DFT results

Q: What does GGA-PBEsol give for trigonal Fe<sub>2</sub>Si (diiron silicide) [P-3m1, No. 164] (+1% biaxial strain in the (0001) plane, other dimensions held)?
A: The strain energy is 3.924 meV/atom and the mean in-plane stress σ<sub>∥</sub> (positive = tensile) is 6.091 GPa.

Q: What does GGA-PBEsol give for tetragonal Ca<sub>2</sub>HfO<sub>6</sub>Ti [I4/m, No. 87] (+0.8% uniaxial strain along [100])?
A: The strain energy is 0.435 meV/atom and the tension-positive uniaxial stress is 1.688 GPa.

Q: What does GGA-PBEsol give for tetragonal Al<sub>4</sub>Ge<sub>2</sub>NiY<sub>2</sub> [I4/mmm, No. 139] (-2.4% biaxial strain in the (110) plane)?
A: The strain energy is 16.02 meV/atom and the mean in-plane stress σ<sub>∥</sub> (positive = tensile) is -6.169 GPa.

Q: What does MACE-MPA-0 (machine-learned potential) give for orthorhombic CoNiPd [Imm2, No. 44] (+1.6% biaxial strain in the (001) plane)?
A: The strain energy is 6.092 meV/atom and the mean in-plane stress σ<sub>∥</sub> (positive = tensile) is 4.769 GPa.

Q: What does PET-MAD-S 1.6 (machine-learned potential) give for Hf2WAl2Ga [C2/m] (+6.75% shear strain between [001] and [010])?
A: The strain energy is 19.17 meV/atom and the shear stress component is 5.278 GPa.

Task: estimate the PET-OMAD-S (machine-learned potential) result for monoclinic Al<sub>2</sub>O<sub>7</sub>Ti<sub>2</sub> [C2/c, No. 15] (+1.5% uniaxial strain along [001]).
Answer: strain energy 0.251 meV/atom and tension-positive uniaxial stress -0.413 GPa

Task: estimate the rVV10 result for rock-salt SnTe [Fm-3m] (-2.4% uniaxial strain along [001], other dimensions held).
Answer: strain energy 8.180 meV/atom and tension-positive uniaxial stress -2.987 GPa

Task: estimate the PET-OMAD-S (machine-learned potential) result for triclinic CdCu<sub>2</sub>Ga<sub>2</sub>S<sub>6</sub>Zn [P1, No. 1] (+2.4% biaxial strain in the (001) plane, other dimensions held).
Answer: strain energy 11.93 meV/atom and mean in-plane stress σ<sub>∥</sub> (positive = tensile) 3.882 GPa

Q: What does GFN1-xTB (tight binding) give for rhombohedral NiS<sub>6</sub>Ti<sub>3</sub> [R-3, No. 148] (+0.8% biaxial strain in the (0001) plane) (remark: doubtful: it relaxed to a cell whose proportions differ from the given one's by over 8%)?
A: The strain energy is 1.053 meV/atom and the mean in-plane stress σ<sub>∥</sub> (positive = tensile) is 0.772 GPa.

Task: estimate the PET-MAD-S 1.6 (machine-learned potential) result for CaCuZn2Se4 [I-42m] (+2.4% uniaxial strain along [110]).
Answer: strain energy 1.274 meV/atom and tension-positive uniaxial stress 0.693 GPa

Q: What does GGA-PBEsol give for LuCuO2 [R-3m] (-0.8% uniaxial strain along [1-100])?
A: The strain energy is 0.562 meV/atom and the tension-positive uniaxial stress is -1.238 GPa.

Task: estimate the PET-MAD-S 1.6+D3(BJ) (machine-learned potential) result for tetragonal Al<sub>3</sub>B<sub>2</sub>Sb<sub>5</sub> [I-4m2, No. 119] (-4.5% biaxial strain in the (001) plane, other dimensions held).
Answer: strain energy 50.83 meV/atom and mean in-plane stress σ<sub>∥</sub> (positive = tensile) -8.178 GPa

Task: estimate the MACE-MPA-0 (machine-learned potential) result for tetragonal BaNiP<sub>2</sub>V [I-4m2, No. 119] (+1% biaxial strain in the (001) plane).
Answer: strain energy 1.406 meV/atom and mean in-plane stress σ<sub>∥</sub> (positive = tensile) 1.129 GPa

Q: What does GGA-PBEsol give for orthorhombic CoMn<sub>2</sub>Si<sub>3</sub> [Cmmm, No. 65] (+1.5% uniaxial strain along [100]) (remark: doubtful)?
A: The strain energy is 2.344 meV/atom.

Task: estimate the PBEsol+D3(BJ) result for cubic Ag (silver) [Fm-3m, No. 225] (-1.5% biaxial strain in the (111) plane) (remark: doubtful: the k-mesh, or the interpolation on it, may be too coarse).
Answer: strain energy 6.474 meV/atom and mean in-plane stress σ<sub>∥</sub> (positive = tensile) -4.299 GPa

Q: What does MACE-MPA-0 (machine-learned potential) give for Ta4Au [Fmmm] (+0.8% biaxial strain in the (001) plane)?
A: The strain energy is 1.681 meV/atom and the mean in-plane stress σ<sub>∥</sub> (positive = tensile) is 1.835 GPa.